Crystal & Functional & Contact coupling a of ¹³C at C1 [MHz] \\
\hline
diamond NV⁻ (back-site Si, ¹³C abundance 0.555%, ²⁹Si abundance 10%) at strain ε = (+0.5, +0.5, 0)% & r2SCAN with core polarisation & 151 \\